First-principles data

1. ZrO2 + 12.5 at.% Ga (cation basis), orthorhombic Pbca, antipolar, with 3.12% of O sites empty to balance the dopant charge, in-plane cell vectors of the polar phase's (001) plane scaled by -2% biaxial strain, own orientation of lowest energy, one special quasi-random Zr28Ga4O62 cell: r²SCAN+rVV10 average effective coordination number of Ga 5.4, mean bond length around Ga 2.002 Å, average effective coordination number of Zr 6.6, mean bond length around Zr 2.139 Å, average effective coordination number of O 3.3, mean bond length around O 2.119 Å
2. layered hexagonal (held flat) GaN with Ca on 8.33% of the cation sites and Zr on 8.33% of the cation sites, clamped to the wurtzite phase's (0001) plane at -2% biaxial strain, one quasi-random Ga40Ca4Zr4N48 cell: r²SCAN+rVV10 average effective coordination number of Ga 3.2, mean bond length around Ga 1.849 Å, average effective coordination number of Ca 4.1, mean bond length around Ca 2.213 Å, average effective coordination number of Zr 4.0, mean bond length around Zr 2.045 Å